Computed values

At the RPBE//rev-vdW-DF2 level, the reaction AlH2(Cp)* → AlH(Cp)* + H* on Al/Ru-terminated RuAl(110) (remark: the top lies below the separated reactants or products) shows an energy of the transition state relative to the gas-phase reactant of -2.69 eV. At the r2SCAN+rVV10//rev-vdW-DF2 level, the reaction Ru(cod)(CO)3* → Ru(CO)3* + cod* on Ru(0001) precovered with 7.5 CO per nm² (1.59 nm² cell, cod: 1,5-cyclooctadiene) (remark: the same calculation in rev-vdW-DF2 missed its lab check on clean surfaces' barriers; only an estimate, as no saddle converged) shows an energy of the transition state relative to the gas-phase reactant of -1.77 eV and an energy of the transition state less that on the clean surface, both relative to the gas of 0.80 eV. According to RPBE//rev-vdW-DF2, CO* → C* + O* on Br-precovered Mo(110) (6.2 Br atoms/nm²) (A = 1.12 nm²) (remark: the barrier may be too high, as the path starts above the reactants' lowest state; any barrier to entering the layer is left out) has an energy of the transition state relative to the gas-phase reactant of 0.07 eV. According to optB88-vdW//rev-vdW-DF2, the reaction NH3* → NH2* + H* on Ir(211) precovered with 1.6 hfac per nm² (1.82 nm² cell, hfac: hexafluoroacetylacetonate) (remark: the same calculation in rev-vdW-DF2 missed its lab check on clean surfaces' barriers; any barrier to entering the layer is left out) has an energy of the transition state relative to the gas-phase reactant of -0.61 eV. At the optB88-vdW//rev-vdW-DF2 level, the reaction MoOCl4* → MoCl4* + O* on Si-terminated tetragonal MoSi2(112) precovered with 6.5 CH3 per nm² (A = 1.24 nm²) (remark: the same calculation in rev-vdW-DF2 missed its lab check on clean surfaces' barriers; the layer has a lower arrangement that the search missed; the saddle has no imaginary mode on a rigid slab; the surface itself rearranges; the layer rearranges into a higher form than its reference, and a lower one may exist; may include a further rebuilding of the surface; any barrier to entering the layer is left out) shows an energy of the transition state relative to the gas-phase reactant of -0.28 eV. According to RPBE//rev-vdW-DF2, the reaction Ni(CH2CHCH2)(Cp)* → Ni(CH2CCH2)(Cp)* + H* on Si-terminated NiSi2(111) precovered with 2.6 N(CH3)2 per nm² (1.15 nm² cell) has an energy of the transition state relative to the gas-phase reactant of 2.47 eV. At the optB88-vdW//rev-vdW-DF2 level, the reaction Cu(iPr-amd)* → Cu* + iPr-amd* on Al-terminated θ-CuAl2(001) precovered with 2.7 CH3CH(CH2)CH3 per nm² (1.83 nm² cell, iPr-amd: N,N'-diisopropylacetamidinate) (remark: the same calculation in rev-vdW-DF2 missed its lab check on clean surfaces' barriers; the surface itself rearranges; counts from the reactant's rearranged layer; the search may have missed a lower arrangement of the layer) shows an energy of the transition state relative to the gas-phase reactant of -4.05 eV and an energy of the transition state less that on the clean surface, both relative to the gas of -0.19 eV. At the r2SCAN+rVV10//rev-vdW-DF2 level, the dissociation of adsorbed Al(CH3)2Cl into adsorbed Al(CH3)2 and Cl on CH3-precovered Al/Ni-terminated NiAl(110) (7.5 CH3/nm²) (A = 0.94 nm²) (remark: the same calculation in rev-vdW-DF2 missed its lab check on clean surfaces' barriers; the layer has a lower arrangement that the search missed; the barrier may be far too high, as the path may not begin at the reactant's lowest pose; the layer rearranges into a higher form than its reference, and a lower one may exist; any barrier to entering the layer is left out) shows an energy of the transition state relative to the gas-phase reactant of 0.19 eV. At the r2SCAN+rVV10//rev-vdW-DF2 level, the reaction SiH2I2* → SiHI2* + H* on Co/Si-terminated CoSi(100) precovered with 3.2 Me-amd per nm² (1.56 nm² cell, Me-amd: N,N'-dimethylacetamidinate) (remark: the same calculation in rev-vdW-DF2 missed its lab check on clean surfaces' barriers; the layer has a lower arrangement that the search missed; the barrier may be too low, as DFT didn't follow the whole path; any barrier to entering the layer is left out; the slab's lower magnetic state isn't used) shows an energy of the transition state relative to the gas-phase reactant of -0.32 eV. At the r2SCAN+rVV10//rev-vdW-DF2 level, the reaction Rh(CH2CHCHCH2)(Cp)* → Rh(CH2CHCHCH2)* + (Cp)* on Rh(100) (remark: the same calculation in rev-vdW-DF2 missed its lab check; it probably has a faster way to split) shows an energy of the transition state relative to the gas-phase reactant of -3.91 eV. According to RPBE//rev-vdW-DF2, Si2Cl6* splitting into 2 SiCl3* on Si-terminated CoSi2(111) precovered with 5.4 Co per nm² (A = 1.12 nm²) (remark: the path may rise further; only an estimate, as no saddle converged) has an energy of the transition state relative to the gas-phase reactant of 0.44 eV. At the RPBE//rev-vdW-DF2 level, the reaction ZrCp2Cl2* → Zr(cyclo[CCHCHCHCH])CpCl2* + H* on Si-terminated ZrSi2(021) (axes c < a < b) (remark: the barrier may be far too high, as the path may not begin at the reactant's lowest pose) shows an energy of the transition state relative to the gas-phase reactant of 2.01 eV. According to optB88-vdW//rev-vdW-DF2, the reaction AlH3(N(CH3)3)* → AlH2(N(CH3)3)* + H* on Al-terminated Al3Ti(110) precovered with 6.4 I per nm² (A = 1.4 nm²) (remark: the same calculation in rev-vdW-DF2 missed its lab check on clean surfaces' barriers; the layer has a lower arrangement that the search missed; any barrier to entering the layer is left out) has an energy of the transition state relative to the gas-phase reactant of -1.05 eV. At the RPBE//rev-vdW-DF2 level, the reaction SiCl4* → SiCl3* + Cl* on Si-terminated MnP-type RhSi(011) (axes b < a < c) precovered with 3.8 CH2CHCH2 per nm² (A = 1.58 nm²) (remark: counts from the reactant's rearranged layer; the top may be too high, as its layer is in a higher form than the reactant's; the barrier may be too low, as DFT didn't follow the whole path) shows an energy of the transition state relative to the gas-phase reactant of 3.05 eV. According to RPBE//rev-vdW-DF2, bond scission in SiH2I2* yielding SiHI2* + H* on Si-terminated Mo3Si(110) after adsorption of an additional 8.9 Si atoms nm⁻² (A = 1.35 nm²) (remark: DFT didn't follow the whole path) has an energy of the transition state relative to the gas-phase reactant of 0.74 eV. At the RPBE//rev-vdW-DF2 level, the reaction RuCl4* → RuCl3* + Cl* on Ru/Si-terminated CsCl-type RuSi(110) precovered with 7.2 CH3 per nm² (0.97 nm² cell) (remark: the saddle has no imaginary mode on a rigid slab; the surface itself rearranges; the layer rearranges into a higher form than its reference, and a lower one may exist) shows an energy of the transition state relative to the gas-phase reactant of 2.12 eV and an energy of the transition state less that on the clean surface, both relative to the gas of 4.12 eV. At the r2SCAN+rVV10//rev-vdW-DF2 level, dissociation of adsorbed SiCl3OH into adsorbed SiCl3 and OH on the Si-terminated (112) surface of tetragonal WSi2 carrying 12.9 O atoms per nm² (A = 1.24 nm²) (remark: the same calculation in rev-vdW-DF2 missed its lab check on clean surfaces' barriers; the surface itself rearranges; may include a further rebuilding of the surface; only an estimate, as no saddle converged) shows an energy of the transition state relative to the gas-phase reactant of 0.74 eV. According to r2SCAN+rVV10//rev-vdW-DF2, the reaction Ti(CH3CH(CH3)O)4* → Ti(CH3CH(CH3)O)3* + CH3CH(CH3)O* on Si-terminated C54-TiSi2(111) precovered with 7.7 Cl per nm² (1.82 nm² cell) (remark: the same calculation in rev-vdW-DF2 missed its lab check on clean surfaces' barriers; the surface itself rearranges; the layer rearranges into a higher form than its reference, and a lower one may exist; may include a further rebuilding of the surface; any barrier to entering the layer is left out) has an energy of the transition state relative to the gas-phase reactant of 0.06 eV. At the RPBE//rev-vdW-DF2 level, the elementary step Al(CH3)2Cl* → Al(CH3)Cl* + CH3* over the Al/Co termination of CoAl(110) after deposition of 14.3 Al atoms per nm² (A = 0.91 nm²) shows an energy of the transition state relative to the gas-phase reactant of -0.91 eV. At the r2SCAN+rVV10//rev-vdW-DF2 level, SiHCl3* → SiHCl2* + Cl* on the Si-terminated NbSi2(10-12) surface with 7.8 CH3/nm² preadsorbed (A = 1.53 nm²) (remark: the same calculation in rev-vdW-DF2 missed its lab check on clean surfaces' barriers; the barrier may be too high, as the path starts above the reactants' lowest state; the surface itself rearranges; the layer rearranges into a higher form than its reference, and a lower one may exist; may include a further rebuilding of the surface; the barrier may be too low, as DFT didn't follow the whole path) shows an energy of the transition state relative to the gas-phase reactant of 2.40 eV. At the r2SCAN+rVV10//rev-vdW-DF2 level, the reaction NiCp(NO)* → Ni(Cp)* + NO* on Ni-terminated δ-Ni2Si(100) (axes b < a < c) precovered with 3.8 Cl per nm² (A = 1.05 nm²) (remark: the same calculation in rev-vdW-DF2 missed its lab check on clean surfaces' barriers; the layer rearranges into a higher form than its reference, and a lower one may exist) shows an energy of the transition state relative to the gas-phase reactant of -2.37 eV and an energy of the transition state less that on the clean surface, both relative to the gas of 0.23 eV. According to rev-vdW-DF2, the dissociation of adsorbed TaBr5 into adsorbed TaBr4 and Br on the Cl-covered, Si-terminated TaSi2(10-12) surface (7.9 Cl nm⁻²) (A = 1.53 nm²) (remark: this method missed its lab check on clean surfaces' barriers; the surface itself rearranges; counts from the reactant's rearranged layer; the top may be too high, as its layer is in a higher form than the reactant's; may include a further rebuilding of the surface) has an energy of the transition state relative to the gas-phase reactant of 0.71 eV.